DFT results

α-cristobalite SiO2(101) surface with 4.9 single silanols/nm², etch step (*O)3SiCl + HCl(g) → (*O)2SiCl2 + *OH (HCl breaking the Si-O back bond), 1.63 nm² cell; r2SCAN+rVV10; Si-Cl distance at the transition state (a bond that the reaction forms): 2.24 Å; O-H distance at the transition state (a bond that the reaction forms): 0.98 Å; chlorine–hydrogen separation in the transition state for the bond that breaks: 2.10 angstrom; silicon–oxygen separation in the transition state for the bond that breaks: 1.90 angstrom
beta-silicon nitride, tin-on-silicon substitution, in the growth that favours it most, with chemical potentials relative to the elements of 0 eV for Sn and -1.6 eV for Si; r2SCAN with HSE06 band edges (remark: not converged with the cell's size; an unsure finite-size correction; not checked against measurements); formation energy at the VBM for charge state -3: 17.78 eV; formation energy at the VBM for charge state -4: 23.21 eV
SiH3I* ⟶ SiH3* + I* at the Si-terminated (011) facet of PtSi (lattice constants b < a < c); optB88-vdW//rev-vdW-DF2 (remark: the same calculation in rev-vdW-DF2 missed its lab check); intrinsic activation energy of the surface step, from the adsorbed reactant: 0.14 eV; transition-state energy relative to the gas-phase reactant: -0.38 eV
amorphous phase of In-Ga-Zn-O with 2:2:1 cation stoichiometry, O atom (bonded to 1 In and 2 Ga; 3.43 Å from the defect) at interstitial H (charge -1; as H on metal; nearest metals In at 1.8 Å, In at 1.9 Å, Ga at 2.7 Å, Ga at 3.2 Å and In at 3.4 Å); r2SCAN meta-GGA (remark: such values missed their lab check; a learned potential made the glass; usually not the lowest form at this charge); oxygen-17 quadrupolar coupling C_Q: 5.18 MHz; quadrupolar asymmetry: 0.65
one Y atom on free-standing pristine monolayer 1T-PtS2; rev-vdW-DF2 on r2SCAN+rVV10 geometries (remark: the same calculation in r2SCAN+rVV10 missed its lab check); binding energy at the global-minimum site with respect to the free atom, positive if bound: 6.01 eV; ΔETS for atom permeation, referenced to the gas-phase atom: -3.19 eV
the reaction 3/2 [RhCl3]2(g) + 7 SiH4(g) → Rh3Si4(s) + 3 SiHCl3(g) + 25/2 H2(g); RPBE//rev-vdW-DF2 (remark: this method missed its lab check, putting depositions too far uphill); ZPE-uncorrected reaction energy (electronic energies only): -16.03 eV; ΔG_rxn (200 °C, each gas at 1 bar): -19.47 eV; ΔG_rxn (300 °C, each gas at 1 bar): -20.10 eV; ΔG_rxn (400 °C, each gas at 1 bar): -20.77 eV
ScNiSn (space group Pnma), r2SCAN structure, axes b < a < c; LAK + Boltzmann transport with a constant mean free path (remark: the same calculation in r2SCAN missed its lab check; so anisotropic that a polycrystal's value can lie far from the mean); normal Hall coefficient at 295 K (low field along a, negative for n-type conduction): 5.63 ×10⁻¹⁰ m³/C; ordinary Hall effect (OHE) coefficient in a weak b-axis magnetic field at 295 K (negative for electrons): 1.84 ×10⁻¹⁰ m³/C; weak-field ordinary Hall constant at 295 K for a c-axis field (positive if hole-like): 3.28 ×10⁻¹⁰ m³/C; orientation-averaged normal Hall coefficient at 295 K (low field, negative for n-type conduction): 3.58 ×10⁻¹⁰ m³/C
a-InGaZnO4 cooled at a rate of 270 × 10¹² K/s, Zn atom (bonded to 4 O at 1.96 to 2.02 Å), defect-free, quenched sample 1; HSE06 on r2SCAN geometries (remark: such values missed their lab check; a learned potential made the glass); ⁶⁷Zn quadrupole coupling constant (C_Q): 19.7 MHz
a single Ru adatom on one layer of pseudomorphic Ni on Cu(111); RPBE (remark: the same calculation in r2SCAN+rVV10 missed its lab check on metal adatoms; the added element's arrangement is assumed); E_ads (vs. isolated atom, negative = bound): -4.220 eV
isolated neutral N–Cd diatomic system, lowest electronic state found, head-on collision, by centre-of-mass energy; scalar-relativistic r2SCAN (remark: not checked against measurements); closest-approach distance at 1000 eV: 0.4404 angstrom; closest-approach distance at 3000 eV: 0.2833 angstrom
the gas-phase ion-pair formation e⁻ + AlH3(thf) → AlH3⁻ + THF⁺ + e⁻, thf: tetrahydrofuran; ωB97M-V//ωB97X-D3(BJ) (remark: not checked against measurements); thermochemical threshold Eth(0 K): 10.02 eV
reaction 4/9 RhAl(s) + AlH(CH3)2(g) → 2/9 Rh2Al5(s) + 1/12 Al4C3(s) + 7/4 CH4(g); rev-vdW-DF2 (remark: this method missed its lab check, putting depositions too far uphill); ZPE-uncorrected reaction energy (electronic energies only): -1.83 eV; ΔG_rxn (200 °C, each gas at 1 bar): -1.83 eV; ΔG_rxn (300 °C, each gas at 1 bar): -1.86 eV; ΔG_rxn (400 °C, each gas at 1 bar): -1.87 eV
transition state for gas-phase oxidative addition of HCl to CuCl to give CuHCl2, triplet path; ωB97X-D3(BJ); magnitude of the imaginary wavenumber: 695 cm⁻¹; Hirshfeld charge of the first reactant fragment: 0.13 e; total spin population on the atoms of the first reactant: 1.49
Si3Ge (P-4m2) with Sn on 0.694% of the Si sites (2.5×10²⁰ cm⁻³), ordered alloy, periodic array of neutral dopants, site beside 2 Si and 2 Ge, at the undoped r2SCAN lattice, site symmetry mm2; r2SCAN meta-GGA (remark: not checked against measurements; another form is close in energy, and other methods may prefer it); c-axis strain εc for an unconstrained cell: 0.100 %; strain ⊥ c expected on cell optimisation: 0.101 %; linear lattice strain per unit dopant concentration: 4.02 Å3; calculated band gap change due to dopant-induced lattice strain alone: 0.007 eV
(3OH + H2O)/AlN(0001) with one adsorbate on each top-layer Al, surface O atom (bonded to 2 H and Al; donating 2 H bonds to O; level with the surface's top heavy atom; one of 3 alike); r2SCAN ΔSCF on r2SCAN+rVV10 geometries (remark: its lab check passed, but had no case like this; the slab has an unscreened polarization field; the surface is metastable, as it has a lower form); O 1s core-electron binding energy (CEBE) relative to vacuum after calibration to a single measured line: 538.47 eV
hydrogen-passivated Si0.5Ge0.5(100)-2×1 surface with a single H bonded to every dimer atom, etch step (*GeH)(*Si)2SiF + HF(g) → (*Si)2SiF2 + *GeH2 (HF breaking the Si-Ge dimer bond), at the Si that starts bonded to F at 1.62, Si at 2.35, Si at 2.36 and Ge at 2.46 Å, whose 2.46 Å bond breaks, 1.22 nm² cell; r2SCAN+rVV10 (remark: one random arrangement of the alloy); Si-F distance at the transition state (a bond that the reaction forms): 2.06 Å; Ge-H distance at the transition state (a bond that the reaction forms): 2.09 Å; fluorine–hydrogen separation in the transition state for the bond that breaks: 1.00 angstrom; silicon–germanium separation in the transition state for the bond that breaks: 2.99 angstrom; lower bound on the imaginary frequency of the transition state: 260 cm⁻¹